Computed values

CH3CH2I(a) → C2H5(a) + I(a) on Rh(111) precovered with 1.3 hexafluoroacetylacetonato ligands/nm², 1.57 nm² cell, hfac: hexafluoroacetylacetonate
functional: rev-vdW-DF2
remark: this method missed its lab check on clean surfaces' barriers; the clean surface's cell may differ in width; further bonds break past the saddle
transition-state destabilization relative to the clean surface, both energies referenced to the gas (positive = less stable): -0.36 eV

the reaction Si3H8* → SiH3SiHSiH3* + H* on Si-terminated tetragonal WSi2(112) precovered with 4.0 N(CH3)2 per nm², 1.24 nm² cell
functional: rev-vdW-DF2
remark: this method missed its lab check on clean surfaces' barriers; it binds differently on the clean surface
transition-state destabilization relative to the clean surface, both energies referenced to the gas (positive = less stable): 0.93 eV

surface reaction CHC(ads) → CH(ads) + C(ads) on nitrogen-covered Ir(111) (5.8 N atoms/nm²), slab area 1.03 × 10⁻¹⁴ cm² per cell
functional: rev-vdW-DF2
remark: this method missed its lab check on clean surfaces' barriers; the clean surface's value is doubtful
transition-state destabilization relative to the clean surface, both energies referenced to the gas (positive = less stable): 1.63 eV

reaction Ti(N(CH3)2)3(Cp)* → Ti(N(CH3)2)3* + (Cp)* on Si-terminated C54-TiSi2(111) precovered with 17.6 Ti per nm², slab area 1.82 × 10⁻¹⁴ cm² per cell
functional: r2SCAN+rVV10//rev-vdW-DF2
remark: the same calculation in rev-vdW-DF2 missed its lab check on clean surfaces' barriers; the program warned about an electronic state; it binds differently on the clean surface; the top lies below the separated reactants or products
transition-state destabilization relative to the clean surface, both energies referenced to the gas (positive = less stable): -3.72 eV

Ni(CO)4* → Ni(CO)3* + CO* step on Si-terminated NiSi2(111) already holding 5.2 CH3* per nm², slab area 1.15 × 10⁻¹⁴ cm² per cell
functional: r2SCAN+rVV10//rev-vdW-DF2
remark: the same calculation in rev-vdW-DF2 missed its lab check on clean surfaces' barriers; it binds differently on the clean surface
transition-state destabilization relative to the clean surface, both energies referenced to the gas (positive = less stable): -0.05 eV

reaction MoCp(CO)2(NO)* + O* → Mo(CO)2(NO)* + cyclo[CH(O)CHCHCHCH]* on Mo(321) precovered with 10.8 O per nm², slab area 1.67 × 10⁻¹⁴ cm² per cell
functional: rev-vdW-DF2
remark: this method missed its lab check on clean surfaces' barriers; the surface itself rearranges; the layer rearranges into a higher form than its reference, and a lower one may exist; only an estimate, as no saddle converged; the clean surface's cell may differ in width; the clean surface's value is doubtful
transition-state destabilization relative to the clean surface, both energies referenced to the gas (positive = less stable): 3.09 eV

surface reaction SiHCl3* → SiCl3* + H* on silicon-terminated Mo3Si(110) precovered with 3.7 N(CH3)2/nm², slab area 1.35 × 10⁻¹⁴ cm² per cell
functional: rev-vdW-DF2
remark: this method missed its lab check on clean surfaces' barriers; the layer rearranges into a higher form than its reference, and a lower one may exist; the search may have missed a lower arrangement of the layer; it binds differently on the clean surface; the clean surface's value is doubtful
transition-state destabilization relative to the clean surface, both energies referenced to the gas (positive = less stable): 0.76 eV

the reaction Ni(CH2CHCH2)(Cp)* → Ni(CH2CHCH)(Cp)* + H* on Ni/Si-terminated NiSi(111) precovered with 3.5 CH3 per nm², 1.16 nm² cell
functional: RPBE//rev-vdW-DF2
remark: the layer rearranges into a higher form than its reference, and a lower one may exist; DFT didn't follow the whole path; it binds differently on the clean surface
transition-state destabilization relative to the clean surface, both energies referenced to the gas (positive = less stable): 0.77 eV